Calculated properties

With HSE, we obtain for a near-interface Si dangling bond (two C and one O back-bonds) at SiO$_{2}$/3C-SiC(001) (0.8 Å into the 3C-SiC from interface 1, Fermi level at the VBM of 3C-SiC, against H2 molecules) (remark: one site in one model; not checked against measurements) a defect formation energy at charge +1, measured from the H-passivated configuration of the site of -0.57 eV, a defect formation energy at charge 0, measured from the H-passivated configuration of the site of 1.17 eV and a defect formation energy at charge -1, measured from the H-passivated configuration of the site of 3.84 eV.

Calculations on an In dangling bond with two P and one O back bonds near the interface between HfO$_{2}$ and In-terminated InP(001) (1.0 Å into the InP from interface 2, the lower cation-terminated (001) face of InP against HfO2, Fermi level at the VBM of InP, against H2 molecules) with r²SCAN (remark: one site in one model; the carrier is trapped on other atoms nearby; a charge may be bound only by the small cell; not checked against measurements) yield a defect formation energy at charge 0, measured from the H-passivated configuration of the site of 0.14 eV.